Formula	Space group	System	Theory	Calculated energy gap [eV]	expt.
SrAg5	P6/mmm	+3% biaxial strain in the (11-20) plane	HSE06	0.00	-
BiBrCl₅HgRb	P1, no. 1	-	PBEsol	2.87	-
S₄TeZr	P2/m, no. 10	-	vdW-DF3-opt2	0.98	-
GdNaSe₂	R-3m, no. 166	-1.6% equibiaxial strain in (0001)	BLYP+U	1.51	-
PbCO2Cl	C2/m	-1% biaxial strain in the (010) plane	MN15	6.16	-
GaN₆Sc₂Y₃	C2/m, no. 12	-	r2SCAN+SOC	0.86	-
AuCu₂In	P4/mmm, no. 123	-	HISS	0.00	-
Ga₄S₃SeTe₂	Cm, no. 8	-	HSE06	2.90	-
Hg₂MgTe₅Zn₂	R3m, no. 160	-	HLE17	0.78	-
CO₂	Pa-3, no. 205	6 GPa	rVV10	6.94	-
ordered Sn₀.₂₅Si₀.₂₅Ge₀.₅	P3m1, no. 156	uniaxially strained by +4.5% along [1-100]	LDA	0.00	-
AlAs₂Ga₃P₂	Cmm2, no. 35	-	LDA	1.13	-
ordered ZnS₀.₂₅Se₀.₇₅	P3m1, no. 156	3 GPa	LDA	1.27	-
Ag₃CuSe₆Si₂	P1, no. 1	-	HSE06	1.57	-
AuBaGe₂	R-3m, no. 166	-	HSE06	0.00	-
Cr₂Ru	Fd-3m, no. 227	-	HSE06	0.00	-
InN₄ScY₂	I4/mmm, no. 139	6 GPa	TASK	1.57	-
AuBr₆Cs	R-3, no. 148	-	HSE06	1.52	-
CaIn₂O₆Ti	R3, no. 146	3 GPa	PBEsol	2.82	-
CrB-type SiZr	-	+3% equibiaxial strain in (010), other strain components zero	WC	0.00	unstrained SiZr (B27, Pnma): band gap 0 eV (metallic, no gap)
Ag₃KSe₄Sn	P-43m, no. 215	-	GW (G₀W₀@HSE06)	2.40	-
Ge₂NbSb₂Zr	P4mm, no. 99	-2% equibiaxial strain in (001)	PBEsol	0.00	-
O₈SSeTe₂	Cm, no. 8	-	PBEsol+D3(BJ)	2.84	-
Al₈CoZr₂	P4/mmm, no. 123	-	HSE06	0.00	-